Cd2Hg2SeS3 [Cm] by DFT-HSE06 => calculated bandgap 0.73 eV
Rb2PbGe2Se4 [C2/m] by DFT-r2SCAN => calculated bandgap 0.98 eV
La3Mn2N5 [Immm], (100) surface, 3.6 Å film by DFT-r2SCAN (remark: not the ground state) => calculated bandgap 0.28 eV
In$_{2}$Te, (110) slab, roughly 12 Å in thickness, outermost In sites occupied by Tl by DFT-r2SCAN => calculated bandgap 0.00 eV
Zn$_{4}$SeS$_{3}$ [Cm, monoclinic] by DD-r2SCANH => calculated bandgap 3.54 eV
TiZrO$_{4}$, (110) slab, t$_{film}$ ≈ 7 Å, surface ∥ parent {100}_tet, S replacing the outermost O by DFT-HSE06 => calculated bandgap 1.97 eV
CdI2-type HfS$_{2}$ by DFT (LDA) => calculated bandgap 0.87 eV [experimental value: band gap 1.96 eV (n-type)]
MgGe2O5 [C2/c] by N12 => calculated bandgap 2.80 eV
ZnSe [R3m] by DFT-HSE06 => calculated bandgap 2.35 eV [experimental value: ZnSe (F-43m): band gap 2.6 eV (300 K)]
AlInSb$_{2}$ [P-4m2, tetragonal], (100) surface plane, thickness t = 11.2 Å by DFT-HSE06 => calculated bandgap 1.05 eV
Mn$_{2}$AsSb [P-6m2, hexagonal], (11-20) surface plane, thickness t = 7.5 Å by DFT-PBEsol => calculated bandgap 0.00 eV
CdPb$_{5}$Se$_{6}$ [C2/m, monoclinic] by DFT-HSE06 => calculated bandgap 1.21 eV